Calculated properties

| crystal | symmetry | case | theory | calculated bandgap energy [eV] |
|---|---|---|---|---|
| LaMnO6Sb(11-20) | P312, No. 149 | 10.2 Å thin film | TASK | 1.29 |
| Ir3S2 | R32, No. 155 | - | HSE06 | 0.00 |
| IrNb8(110) | I4/mmm, No. 139 | 20.5 Å thin film | HSE12s | 0.00 |
| Mo2Ti3Zn(101) | P4/mmm, No. 123 | 9.0 Å thin film | AM05 | 0.00 |
| ReGaSi | P4/nmm | - | HSEsol | 0.76 |
| FePtCu2 | P4mm | - | PBEsol+DMFT | 0.00 |
| B2CRh2Sm | I4/mmm, No. 139 | - | r²SCAN | 0.00 |
| Cd2MgSe5Zn2 | R3m, No. 160 | - | HSE03 | 1.67 |
| AgSnY(10-10) | P63mc, No. 186 | 4.0 Å thin film | HSE06 | 0.00 |
| MoReS3Se | P2/m, No. 10 | - | r²SCAN | 0.00 |
| Sb2Sr(110) | P21/m, No. 11 | 9.5 Å thin film | HSE06 | 0.00 |
| Ag3Au2Zn6 | - | thin film exposing the (001) face, around 10 Å in thickness, indices relative to the ordered structure's axes | LDA | 0.00 |